At the transition-state theory on r²SCAN+rVV10 level, one HF molecule in hydrogenated amorphous silicon nitride (a-SiN:H, 20 at.% H, Si44N62H26 supercell) (at the bottleneck of one simulation cell, in a ring of 7 Si and 7 N, centered 0.88 Å from the nearest atom of the unperturbed glass, shortest contact H–H 1.09 Å) (remark: not checked against measurements; the glass is a bond-switching model; for the intact gas, which may also react with the glass; uncertain by an order of magnitude or more; a real film may be far more permeable) shows a base-10 logarithm of the gas permeability of that cell in mol/(m·s·Pa) at 200 °C in the dilute limit of -38.9 and a base-10 logarithm of the gas permeability of that cell in mol/(m·s·Pa) at 400 °C in the dilute limit of -31.9.